Simulation summary

| formula | system | theory | remark | nuclear quadrupole interaction constant C_Q(¹¹⁵In) [MHz] |
|---|---|---|---|---|
| low-density a-InGaZnO4 (ρ = 5.53 g/cm³) | In atom (bonded to 6 O at 2.13 to 2.55 Å), pristine structure from quench run 1 | LAK on r2SCAN geometries | such values missed their lab check, which had only other elements; a learned potential made the glass; the sign means little, as η is near 1 | 161 |